1. amorphous In-Zn oxide (In:Zn = 2:1), In atom (bonded to 6 O; 3.93 Å from the defect) at interstitial H (charge -1; as H on metal; nearest metals In at 1.8 Å, In at 2.1 Å, In at 2.4 Å, Zn at 3.0 Å and Zn at 3.1 Å): HSE06 on r2SCAN geometries (remark: such values missed their lab check, which had only other elements; a learned potential made the glass; usually not the lowest form at this charge) ¹¹⁵In nuclear quadrupole coupling constant (C_Q) 112 MHz
2. amorphous multicomponent oxide with In, Ga and Zn cations in a mole ratio of 2:1:3, In atom (bonded to 6 O; 3.37 Å from the defect) at interstitial H (charge -1; as a hydroxyl; nearest metals Zn at 2.3 Å, Zn at 2.4 Å, Ga at 2.7 Å, Zn at 2.9 Å and Ga at 3.0 Å): LAK on r2SCAN geometries (remark: such values missed their lab check, which had only other elements; a learned potential made the glass; it may ionize in a larger cell; metals trap two of the electrons, and in HSE06 such forms are almost never as stable as charge +1) ¹¹⁵In nuclear quadrupole coupling constant (C_Q) -209 MHz
3. amorphous In-Ga-Zn oxide (In:Ga:Zn = 3:1:1), In atom (bonded to 5 O; to 6 O without the defect; 2.04 Å from the defect) at an O vacancy (charge 0; the missing O was bonded to 2 In, 1 Ga and 1 Zn; nearest metals Ga at 1.4 Å, In at 2.0 Å, In at 2.2 Å, Zn at 2.6 Å and Ga at 3.2 Å): HSE06 on r2SCAN geometries (remark: such values missed their lab check, which had only other elements; a learned potential made the glass; it may ionize in a larger cell) ¹¹⁵In nuclear quadrupole coupling constant (C_Q) 260 MHz
4. amorphous In-Zn-O with In:Zn = 1:1, In atom (bonded to 6 O; 3.81 Å from the defect) at an O vacancy with one H 4.2 Å away (charge +1; as H on metal; the missing O was bonded to 3 In and 1 Zn; the metals nearest to the vacant site are In at 2.0 Å, In at 2.3 Å, In at 2.5 Å, Zn at 2.6 Å and Zn at 2.6 Å): LAK on r2SCAN geometries (remark: such values missed their lab check, which had only other elements; a learned potential made the glass) ¹¹⁵In nuclear quadrupole coupling constant (C_Q) -94 MHz
5. amorphous In-Ga oxide (In:Ga = 3:1), In atom (bonded to 6 O at 2.07 to 2.43 Å), defect-free, quenched sample 5: HSE06 on r2SCAN geometries (remark: such values missed their lab check, which had only other elements; a learned potential made the glass) ¹¹⁵In nuclear quadrupole coupling constant (C_Q) 360 MHz
6. amorphous In-Ga-Zn oxide (In:Ga:Zn = 5:1:3), In atom (bonded to 6 O at 2.04 to 2.41 Å), defect-free, quenched sample 5: DFT (r2SCAN) (remark: such values missed their lab check, which had only other elements; a learned potential made the glass) ¹¹⁵In nuclear quadrupole coupling constant (C_Q) 294 MHz, quadrupolar asymmetry parameter η$_Q$ 0.78
7. amorphous In-Zn-O with In:Zn = 1:3, In atom (with a share of the trapped electrons; neighbours O at 2.11, 2.21, 2.30 and 2.38 Å; nearest metal Zn at 2.86 Å; 1.42 Å from the defect) at an O vacancy with one H 4.1 Å away (charge -1; as H on metal; the missing O was bonded to 1 In and 3 Zn; the metals nearest to the vacant site are In at 1.4 Å, Zn at 1.8 Å, Zn at 2.1 Å, Zn at 2.7 Å and Zn at 3.3 Å): LAK on r2SCAN geometries (remark: such values missed their lab check, which had only other elements; a learned potential made the glass; it may ionize in a larger cell; metals trap two of the electrons, and in HSE06 such forms are almost never as stable as charge +1) ¹¹⁵In nuclear quadrupole coupling constant (C_Q) 169 MHz, quadrupolar asymmetry parameter η$_Q$ 0.38
8. amorphous In2O3, In atom (bonded to 6 O; 3.84 Å from the defect) at interstitial H (charge -1; as a hydroxyl; nearest metals In at 2.6 Å, In at 2.7 Å, In at 2.8 Å, In at 3.5 Å and In at 3.6 Å): DFT (r2SCAN) (remark: such values missed their lab check, which had only other elements; a learned potential made the glass; the structure isn't a minimum in HSE06; it may ionize in a larger cell; metals trap two of the electrons, and in HSE06 such forms are almost never as stable as charge +1; includes a lasting rearrangement of the glass) ¹¹⁵In nuclear quadrupole coupling constant (C_Q) -147 MHz, quadrupolar asymmetry parameter η$_Q$ 0.54